Calculated properties

CdSnPb2Se4 (Pm) (lattice parameters set to Pb2SnZnSe4 values) was studied in r2SCAN (remark: without LO-TO splitting), where its maximum zone-center phonon frequency (no LO-TO splitting) equals 198 1/cm.
MgGa2GeN4 (I-42m) was studied in WC, where its mean atomic volume equals 11.8 Å3/atom.
HfSnO3 (R3m) (R3m starting geometry) was studied in PBEsol, where its calculated E_gap equals 2.66 eV.
Within r2SCAN+SOC, IrRu2W (Cmcm) is found to have a mean atomic volume of 14.2 Å3/atom.
Within PBEsol, MgGeO3 (R32) is found to have a K0 of 185 GPa. Measurements on MgGeO3 (ilmenite, R-3) find a bulk modulus of 187 GPa (powder, isothermal, K' assumed 4, cubic anvil press XRD).
Mo4GeSn3 (P-6m2) was studied in HSE06, where its formation enthalpy equals 0.33 eV per atom.
CoIrW2 (P4/mmm) was studied in PBEsol, where its Debye temperature from elastic constants equals 420.1 K.
Within PBEsol, D022 Al3Ta (I4/mmm) ((001) plane strained biaxially by -1%) is found to have a N(E) within ~0.2 eV of EF of 0.166 states/eV per atom, a Fermi velocity averaged over the Fermi surface of 3.392 10⁵ m/s, a strain energy per atom of 3.409 meV per atom and an average in-plane normal stress (+ tensile, − compressive) of -3.564 GPa.
Within rev-vdW-DF2, Ga2Mg6N (Fm-3m) is found to have a mean atomic volume of 17.7 Å3/atom.
Mg2NiN2 (C2/m) (-1.5% biaxial strain in the (001) plane) was studied in r2SCAN+rVV10, where its mean atomic volume equals 11.5 Å3/atom.
Within optB88-vdW, ZrSi3C4 (R3m) is found to have an effective mass of electrons of 0.53 m_e.
Within HISS+SOC, Te2AsPCl2 (Pm) (remark: doubtful: it includes the strain energy of another functional's geometry) is found to have a ΔH_mix relative to TeAsCl (P3m1) and TePCl (P3m1) of -45.64 meV per atom.
Within PBEsol, Ag3PO4 (P-3m1) (remark: without LO-TO splitting) is found to have a maximum zone-center phonon frequency (no LO-TO splitting) of 975 1/cm.
RuV2 (P4/mmm) was studied in PBEsol, where its formation enthalpy equals -0.27 eV per atom.
InNb6Mo (Pm-3) was studied in PBEsol, where its lowest q = 0 optical phonon frequency ν_opt (minus sign if imaginary) equals 109.9 1/cm, its electron-phonon coupling strength λ equals 0.469 and its electron mean free path at 300 K equals 3.356 nm.
Within PBEsol, GaInZnS4 (I-4) is found to have a calculated E_gap of 1.66 eV.
Within LDA, PtCoNi2Si2 (P4mm) (on the lattice of PtPdNi2Si2) is found to have a N(E) within ~0.2 eV of EF of 0.626 states/eV per atom, a spin polarisation near the Fermi level of -17.94 % and a largest on-site spin moment of 0.161 μB.
Ga2In2S3Se (Cm) ((100) plane strained biaxially by +2%) was studied in r2SCAN+D3(BJ), where its mean atomic volume equals 25.4 Å3/atom.
Within r2SCAN, RhZrSi (Pnma) is found to have a K0 of 192 GPa.
Zn6ScMg2 (P6/mmm) was studied in PBEsol, where its formation enthalpy equals -0.18 eV per atom.
Within r2SCAN, LiAg4H5 (I4/m) is found to have a N(E) within ~0.2 eV of EF of 0.017 states/eV per atom.
AlMo2 (P-3m1) was studied in r2SCAN, where its a-axis length equals 4.422 Å, its c-axis lattice parameter equals 2.714 Å, its ρ_calc equals 7.910 g/cc and its average distance from each atom to its closest neighbor equals 2.663 Å.
Ru2Si (P-62m) was studied in revTPSS (remark: doubtful: it includes the strain energy of another functional's geometry), where its formation enthalpy equals -0.35 eV per atom.
Within PBEsol, VRuZr2N4 (P3m1) is found to have a N(E) within ~0.2 eV of EF of 0.539 states/eV per atom.